Simulation summary

| Crystal | Symmetry | Functional | Mean atomic volume [Å3/atom] |
|---|---|---|---|
| trigonal ScAu2AgGa2 intermetallic | P-3m1 | PET-OMAD-S (machine-learned potential) | 17.1 |
| SnSi3Ge4C8 | Fmm2 | HSE06 | 11.7 |